We ran GGA-PBE on MnCoP in P-62m (+1.2% biaxial strain in the (0001) plane) and found that its theoretical E_gap is 0.00 eV.

We ran BLYP on SrAgSBr in P4/nmm and found that its theoretical E_gap is 0.99 eV.

We ran HSE06@PBE on RbLaMoO₅ in P4/nmm (at 3 GPa) and found that its theoretical E_gap is 4.88 eV.

When 2H-CuAlO₂ (-3.6% biaxial strain in the (0001) plane) is calculated with optB88-vdW, the theoretical E_gap is 1.67 eV.